[SevenNet-0 (machine-learned potential)] ThNF (R-3m), +2.25% biaxial strain in the (0001) plane: E(ε) − E(0) = 11.75 meV/atom, mean in-plane stress σ_∥ (positive = tensile) = 5.093 GPa
[GGA-PBEsol] ordered Ba0.5Ca0.5F (R-3m), under uniaxial strain of +1.6% in the [11-20] direction, other dimensions fixed: E(ε) − E(0) = 1.319 meV/atom, σ_uniaxial (tensile > 0) = 1.011 GPa
[r2SCAN meta-GGA] RbKAuAs (P2_1/m), -1.5% equibiaxial strain in (010): E(ε) − E(0) = 2.021 meV/atom, mean in-plane stress σ_∥ (positive = tensile) = -0.705 GPa
[optB88-vdW] RbCdIrBr4Cl2 (C2), +2.4% equibiaxial strain in (100): E(ε) − E(0) = 2.120 meV/atom, mean in-plane stress σ_∥ (positive = tensile) = 0.424 GPa